Computed values

When Cr2(PO4)(P2O7) in C2/c is calculated with r²SCAN+U, the net spin moment is 0.31 Bohr magnetons per atom.
When ScTiGa2 in P4/mmm is calculated with r2SCAN, the rigidity modulus is 60.2 GPa, the Young's modulus is 151 GPa, the Poisson's ratio ν is 0.25, the crystallographic density Dx is 5.71 g/cm³, the bulk modulus under hydrostatic loading is 102 GPa and the universal anisotropy factor AU is 0.88.